First-principles data

vanadium(III) oxyfluoride [Pnma, orthorhombic], temperature: 300 / Boltzmann equation in r²SCAN+U (remark: without scattering by spins) / mean lattice thermal conductivity at 300 K by the Boltzmann equation in r2SCAN+U 21.77 W/(m K) / lattice thermal conductivity in r2SCAN+U at 300 K in the worst direction 14.4 W/(m K) / ratio of the lattice thermal conductivity in r2SCAN+U at 300 K in the best direction to that in the worst 2.5
PtFeKO4 [Pnma, orthorhombic] / Boltzmann equation in r²SCAN+U / share of the lattice thermal conductivity that is tunnelling between modes at 300 K by the Boltzmann equation in r2SCAN+U 3.49 % / mean width of the phonons, as a share of their frequency, in r2SCAN+U at 300 K 1.6 %
AuPdZn2O4 [P2/m, monoclinic] / HSE / calculated band gap 1.29 eV
sodium cuprate(III) [Pnnm, orthorhombic], temperature: 300 / Boltzmann equation in PET-MAD, on a structure that the potential relaxed and DFT didn't / share of the lattice thermal conductivity that is tunnelling between modes at 300 K by the Boltzmann equation in a learned potential 2.24 % / share of the heat-carrying phonons' scattering that is by four-phonon collisions at 300 K by the Boltzmann equation in a learned potential 8.9 % / free path beyond which half of the heat is carried at 300 K by the Boltzmann equation in a learned potential 15.6 nm / lattice thermal conductivity along a at 300 K by the Boltzmann equation in a learned potential 4.23 W/(m K) / lattice thermal conductivity along b at 300 K by the Boltzmann equation in a learned potential 5.16 W/(m K) / lattice thermal conductivity along c at 300 K by the Boltzmann equation in a learned potential 30.05 W/(m K)